BeZn2Se3 (Imm2)
functional: DFT (PBEsol)
lowest optical phonon frequency at Γ (imaginary shown as negative): 70.31 cm⁻¹
κl,avg (300 K): 16.92 W m-1 K-1
average lattice thermal conductivity of the isotopically pure crystal at 300 K: 18.17 W m-1 K-1

RbKAu2Se2 (P-3m1, No. 164)
functional: DFT (r2SCAN)
lowest optical phonon frequency at Γ (imaginary shown as negative): 33.13 cm⁻¹